When the v_O–Ti_Hf pair in baddeleyite-type hafnium dioxide (charge +1, spin 1/2, on the O site with 3 Hf at a mean 2.08 Å, about C1 symmetry, nucleus: Ti with 6 O at 1.96 to 2.28 Å, part of the defect and with the most spin) is calculated with PBEsol on HSE06 geometries (remark: transition-metal guests' couplings missed their lab check; the orbital term is left out, and may be large), the A_dip(⁴⁷Ti) (A∥ = A_iso + 2A_dip) is 12.8 MHz.
We ran DD-PBE0 on HSE06 geometries on H_i in rutile (titania) (charge 0, spin 1/2, about C1 symmetry, nucleus: Ti with 6 O at 1.90 to 2.01 Å, 3.56 Å from the atom with the most spin) (remark: hardly checked against measurements for such a metal; the orbital term is left out, and may be large) and found that its A_dip(⁴⁷Ti) (A∥ = A_iso + 2A_dip) is -0.53 MHz.